Computed values

## ordered CGe0.5Si0.5 (space group R3m, #160)
mTASK results
calculated band gap: 0.0 eV

## VPt2Se5Te (space group P3m1, #156)
r2SCAN+rVV10 results
magnetic moment: 0.1 μB/atom

## NiCuAl (space group Imma, #74)
EAM (force field) results
remark: without LO-TO splitting
highest zone-center phonon: 362 cm-1

## CaPdAl2Ge (space group I4mm, #107)
PBEsol results
density of states within about 0.2 eV of the Fermi level: 0.257 states/eV per atom

## Mn2CuAu3 (space group Cmmm, #65), +1.2% [001]/[100] shear strain
PBEsol+DMFT results
largest lasting moment of a d shell in the paramagnet: 3.780 μB
largest instantaneous moment of a d shell: 3.874 μB

## Ag8In3Au (space group R3m, #160)
SG4 results
calculated band gap: 0.0 eV

## ordered AgAlS1.5Te0.5 (space group C2, #5)
SCAN results
remark: doubtful: it includes the strain energy of another functional's geometry
formation energy: -0.8 eV/atom

## AlGeTaO6 (space group P42nm, #102)
PBEsol results
elastic Debye temperature: 663.8 K

## CuAs2O6 (space group P-1)
HSE06+D3 results
lattice constant a: 4.681 Å
lattice constant b: 5.106 Å
lattice constant c: 5.422 Å
density: 4.040 g/cm³
mean distance to the nearest neighbour: 1.729 Å
shortest distance from Cu to its first shell of neighbours: 1.891 Å

## Hf6AlGaN (space group F-43m, #216)
PET-OMat-S (machine-learned potential) results
formation energy: -0.6 eV/atom

## La2NiLiSn4 (space group Amm2), on the lattice of La2NiLiGe4
MVS results
density of states within about 0.2 eV of the Fermi level: 0.307 states/eV per atom

## HfSeH2 (space group R3m, #160)
LDA results
calculated band gap: 0.2 eV

## HfNb3CN2 (space group Imm2, #44)
PBEsol results
volume: 12 Å³/atom

## MnAu5Ag2 (space group I4/mmm, #139)
LDA results
density of states within about 0.2 eV of the Fermi level: 0.332 states/eV per atom
spin polarisation near the Fermi level: -13.27 %
largest spin moment on one atom: 3.973 μB
orbital moment of the most magnetic element: -0.012 μB

## HgSnS (space group P3m1)
PBEsol results
remark: doubtful: it relaxed to a cell whose proportions differ from the given one's by over 8%
volume: 25 Å³/atom

## LiSc2BiO6 (space group R3, #146), ε_biax = -2.25% in the (0001) plane
PBEsol results
hole mass (harmonic mean over directions): 1.757 m_e
energy relative to the unstrained cell: 10.02 meV/atom
mean in-plane stress, positive in tension: -6.130 GPa